Simulation summary

rhombohedral TiNb2Ta2C5 (No. 160), neutral antisite Ta on the Nb sublattice (TaNb) (site 1 of 2), 40-atom cell, from the pure elements
functional: DFT (PBEsol)
formation enthalpy: -0.12 eV

Cd2ZnS3 (Cm), neutral Zn vacancy (site 2 of 2), 36-atom cell, from the pure elements
functional: r²SCAN+D3(BJ)
formation enthalpy: 4.64 eV

cubic AuMg3N (No. 221), neutral antisite Au on the Mg sublattice (AuMg), 40-atom cell, from the pure elements
functional: DFT (PBEsol)
remark: doubtful
formation enthalpy: 1.37 eV

rhombohedral PbRb4Br6 (No. 167), neutral Rb vacancy (VRb) (6-fold site), 44-atom cell, from the pure elements
functional: DFT-LDA
remark: doubtful: it includes the strain energy of another functional's geometry
formation enthalpy: 4.31 eV

triclinic Cd3Pb4S5Te2 (No. 1), neutral S vacancy (VS) (site 4 of 5), 28-atom cell, from the pure elements
functional: DFT (PBEsol)
formation enthalpy: 2.03 eV

monoclinic Pb7S3Se4 (No. 12), neutral S vacancy (VS) (site 2 of 2), 28-atom cell, from the pure elements
functional: LAK
remark: doubtful: it includes the strain energy of another functional's geometry
formation enthalpy: 2.48 eV

Sr2Mg2Sb3 (P-1), neutral Sb vacancy (3-fold site), 28-atom cell, from the pure elements
functional: r2SCAN meta-GGA
formation enthalpy: 3.13 eV

hexagonal InPdSr (No. 187), neutral Sr vacancy (VSr), 36-atom cell, from the pure elements
functional: r²SCAN+SOC
remark: doubtful: it includes the strain energy of another functional's geometry
formation enthalpy: 2.90 eV

tetragonal In2Ru (No. 123), neutral Ru vacancy (VRu), 24-atom cell, In-rich
functional: DFT (PBEsol)
formation enthalpy: 0.22 eV

HMnCl3 (P-1), neutral Mn vacancy, 30-atom cell, from the pure elements
functional: r²SCAN+rVV10
remark: not the ground state
formation enthalpy: 4.13 eV

Sc3Ni8Sn (Cm), neutral Ni vacancy (site 1 of 4), 36-atom cell, from the pure elements
functional: DFT-LDA
remark: doubtful: it includes the strain energy of another functional's geometry
formation enthalpy: 1.65 eV

trigonal CdScCsCl6 (No. 149), neutral Cl vacancy (VCl), 27-atom cell, from the pure elements
functional: DFT (PBEsol)
formation enthalpy: 3.62 eV

tetragonal AlPt4Sc2Si3 (No. 115), neutral interstitial Sc (Sc_i), 40-atom cell, from the pure elements
functional: optB88-vdW
remark: doubtful: it includes the strain energy of another functional's geometry
formation enthalpy: 2.26 eV

cubic GaCoSc2 (No. 225), neutral antisite Sc on the Ga sublattice (ScGa), 32-atom cell, from the pure elements
functional: r2SCAN meta-GGA
remark: not the ground state
formation enthalpy: 3.03 eV

tetragonal ordered Ba0.5Sr0.5Zn (No. 123), neutral Ba vacancy (VBa), 32-atom cell, from the pure elements
functional: MACE-MPA-0 (machine-learned potential)
formation enthalpy: 1.54 eV

cubic ZrSc3O (No. 221), neutral O vacancy (VO), 35-atom cell, from the pure elements
functional: r2SCAN meta-GGA
formation enthalpy: 5.56 eV

Nb3W3Mo (Cm), neutral W vacancy (site 1 of 3), 28-atom cell, from the pure elements
functional: r²SCAN+SOC
remark: doubtful: it includes the strain energy of another functional's geometry
formation enthalpy: 3.94 eV

monoclinic ordered CdSe0.875Te0.125 (No. 6), neutral antisite Se on the Cd sublattice (SeCd) (site 5 of 6), 32-atom cell, from the pure elements
functional: r2SCAN meta-GGA
formation enthalpy: 3.14 eV

tetragonal Al3Ni3PtCo (No. 99), neutral Co vacancy (VCo), 32-atom cell, from the pure elements
functional: SevenNet-0 (machine-learned potential)
formation enthalpy: 0.98 eV

NaCuZr2F11 (P-1), neutral Zr interstitial, 30-atom cell, from the pure elements
functional: r²SCAN+rVV10
remark: doubtful: it includes the strain energy of another functional's geometry
formation enthalpy: -3.19 eV

monoclinic ordered PbS0.4Se0.6 (No. 12), neutral Cu interstitial (Cu_i), 30-atom cell, from the pure elements
functional: WC
remark: doubtful: it includes the strain energy of another functional's geometry
formation enthalpy: 1.12 eV

triclinic CdAuKSe2 (No. 2), neutral interstitial Au (Au_i), 30-atom cell, from the pure elements
functional: r²SCAN+SOC
remark: doubtful: it includes the strain energy of another functional's geometry
formation enthalpy: 1.81 eV

hexagonal Rh6SrSbAs3 (No. 187), neutral antisite As on the Rh sublattice (AsRh) (4-fold site), 33-atom cell, from the pure elements
functional: DFT (PBEsol)
formation enthalpy: 2.32 eV

trigonal WSc2Ba3O9 (No. 164), neutral Ba vacancy (VBa) (site 1 of 2), 30-atom cell, from the pure elements
functional: DFT (PBEsol)
formation enthalpy: 8.88 eV

rhombohedral PbBaF6 (No. 166), neutral H interstitial (H_i), 24-atom cell, from the pure elements
functional: PBEsol+D3
remark: doubtful: it includes the strain energy of another functional's geometry
formation enthalpy: -1.04 eV

monoclinic Cu2Te (No. 12), neutral Cu vacancy (VCu) (11-fold site), 24-atom cell, Te-rich
functional: r²SCAN+D3(BJ)+SOC
remark: doubtful: it includes the strain energy of another functional's geometry
formation enthalpy: 0.13 eV

tetragonal ZnPt2MgBa (No. 119), neutral Zn vacancy (VZn), 25-atom cell, from the pure elements
functional: r²SCAN+SOC
remark: doubtful: it includes the strain energy of another functional's geometry
formation enthalpy: 1.56 eV

rhombohedral ZnCuPt2 (No. 166), neutral Pt vacancy (VPt), 36-atom cell, from the pure elements
functional: r2SCAN meta-GGA
formation enthalpy: 1.59 eV

tetragonal W3NbSi8 (No. 123), neutral W vacancy (VW) (site 2 of 2), 48-atom cell, from the pure elements
functional: DFT (PBEsol)
formation enthalpy: 3.75 eV

tetragonal Au7Mn (No. 139), neutral antisite Mn on the Au sublattice (MnAu) (site 2 of 3), 32-atom cell, Au-rich
functional: DFT (PBEsol)
formation enthalpy: -0.03 eV

hexagonal SnMo2WS8 (No. 187), neutral S vacancy (VS) (site 1 of 4), 48-atom cell, from the pure elements
functional: r²SCAN+D3(BJ)
formation enthalpy: 4.02 eV

monoclinic Al3CuNi2 (No. 11), neutral antisite Cu on the Ni sublattice (CuNi) (site 1 of 2), 24-atom cell, from the pure elements
functional: HSE06 hybrid DFT
remark: doubtful: it includes the strain energy of another functional's geometry
formation enthalpy: 1.07 eV